crystal & symmetry & system & functional & remark & computed band gap [eV] \\
\hline
CaHfN2O8 & P-3 & - & DFT-PBEsol & - & 3.68 \\
TiCo$_7$ & Fm-3m & - & TPSS & doubtful & 0.00 \\
CuAg$_3$V$_4$O$_{12}$ & Immm & +3% (001) biaxial strain & mBEEF & - & 0.00 \\
ordered Mg$_2$Sn$_{0.25}$Si$_{0.75}$O$_4$ & Pm & - & revTPSS & - & 3.68 \\